LDA predicts that CsCl-type CdAg(110) surface (film 7.0 angstroms in thickness) (remark: doubtful: the cells may differ in a second way, such as a distortion that only some of them made, so their differences needn't come from the stated change) has a work function of 4.7 eV.